Computed values

BeCN2 in I-42d, #122
functional: DFT (r2SCAN)
bulk modulus K: 113 GPa

Sr3Sn4Bi intermetallic in I4/mcm, #140
functional: DFT (r2SCAN)
bulk modulus K: 33 GPa

Y2PtS (yttrium platinum sulfide) in Cmcm, #63
functional: DFT (r2SCAN)
bulk modulus K: 99 GPa

Ca2TaIr4Si3 (calcium tantalum iridium silicide) in P-4m2, #115
functional: DFT (r2SCAN)
bulk modulus K: 161 GPa

LaPdGa6 intermetallic in P4/mmm, #123
functional: DFT (r2SCAN)
bulk modulus K: 87 GPa

LiBaGe2 (lithium barium germanide) in Pnma, #62
functional: DFT (r2SCAN)
bulk modulus K: 39 GPa

C20H20N2O8Zn in P-1
functional: r2SCAN+rVV10
bulk modulus K: 23 GPa

YZn4 intermetallic in Cmcm, #63
functional: DFT (r2SCAN)
bulk modulus K: 85 GPa

Y3PTe2 in P-3m1, #164
functional: r2SCAN+rVV10
bulk modulus K: 73 GPa

strontium tantalum oxynitride in Pmc2_1, #26
functional: DFT (r2SCAN)
bulk modulus K: 166 GPa

antiperovskite rubidium auride oxide in Pm-3m, #221
functional: r2SCAN+rVV10
bulk modulus K: 20 GPa

double perovskite Sr2CrSbO6 in C2/m, #12
functional: r2SCAN+U
bulk modulus K: 171 GPa

Sc2IrAgC in P4/mmm
functional: DFT (r2SCAN)
bulk modulus K: 144 GPa

La6SnAs2Se3 in C2/m
functional: r2SCAN+rVV10
bulk modulus K: 68 GPa

Ta3Al intermetallic in Pm-3n, #223
functional: DFT (r2SCAN)
bulk modulus K: 186 GPa

Y3ZnC (yttrium zinc carbide) in Pnma, #62
functional: DFT (r2SCAN)
bulk modulus K: 76 GPa